DFT results

AuAlSe2 (space group P-3m1) was studied in DFT (PBEsol), where its electronic density of states near the Fermi level (within about 0.2 eV) equals 0.329 states/eV per atom and its average band velocity magnitude at EF equals 3.926 10⁵ m/s.

merenskyite (palladium ditelluride) was studied in RPBE, where its electronic density of states near the Fermi level (within about 0.2 eV) equals 0.492 states/eV per atom and its average band velocity magnitude at EF equals 6.107 10⁵ m/s.

Within DFT (PBEsol), rock-salt InSb (space group Fm-3m) (+0.5% uniaxial strain along [111]) (remark: doubtful: the k-mesh, or the interpolation on it, may be too coarse) is found to have an electronic density of states near the Fermi level (within about 0.2 eV) of 0.619 states/eV per atom and an average band velocity magnitude at EF of 10.09 10⁵ m/s.

Pt3IrSi4 (space group Pm) was studied in rSCAN, where its electronic density of states near the Fermi level (within about 0.2 eV) equals 0.228 states/eV per atom.

PtCuGa (space group F-43m) (on the lattice of PtCuNi) was studied in DFT (PBE), where its electronic density of states near the Fermi level (within about 0.2 eV) equals 0.374 states/eV per atom and its average band velocity magnitude at EF equals 9.923 10⁵ m/s.

Ta3W3N4 (space group P4mm) (+0.75% uniaxial strain along [001]) was studied in r2SCAN meta-GGA, where its electronic density of states near the Fermi level (within about 0.2 eV) equals 0.258 states/eV per atom, its strain energy equals 0.808 meV/atom and its σ (uniaxial, tension positive) equals 3.177 GPa.

Within RPBE, AgInSn (space group Cm) (-2% biaxial strain in the (010) plane) is found to have an electronic density of states near the Fermi level (within about 0.2 eV) of 0.414 states/eV per atom.

NbNiAl2 (space group I-4m2) was studied in DFT (PBEsol), where its electronic density of states near the Fermi level (within about 0.2 eV) equals 0.846 states/eV per atom and its average band velocity magnitude at EF equals 2.953 10⁵ m/s.

Within DFT (PBE), Sb2RuFeO6 (space group C2/m) is found to have an electronic density of states near the Fermi level (within about 0.2 eV) of 0.614 states/eV per atom, a DOS spin polarization near EF of -44.17 % and a max. atomic spin moment ms of 3.274 μB.

rock-salt niobium nitride was studied in DFT-LDA, where its electronic density of states near the Fermi level (within about 0.2 eV) equals 0.459 states/eV per atom and its average band velocity magnitude at EF equals 8.832 10⁵ m/s.

Within DFT (PBE), Sr2TiNbO6 (space group P4/mmm) (-3% biaxial strain in the (001) plane) is found to have an electronic density of states near the Fermi level (within about 0.2 eV) of 0.191 states/eV per atom, a strain energy of 30.48 meV/atom and a mean in-plane stress (negative in compression) of -13.37 GPa.

boron arsenide (space group P6_3/mmc) was studied in revPBE, where its electronic density of states near the Fermi level (within about 0.2 eV) equals 0.304 states/eV per atom and its average band velocity magnitude at EF equals 11.57 10⁵ m/s.